1. a regular Zn-O bond near the interface of amorphous SiO2 on amorphous InGaZnO4, 0.6 Å into the amorphous SiO2 from interface 1, total charge 0, reaction: Zn-O + HCl → Zn-Cl + H-O: RPBE (remark: one path at one site in one model; not checked against measurements) energy of the initial state with respect to the neutral site plus free HCl 0.48 eV, TS energy referenced to the separated reactants, neutral site and gas-phase HCl 3.44 eV, ΔE_FS vs. neutral site + HCl(g) 3.29 eV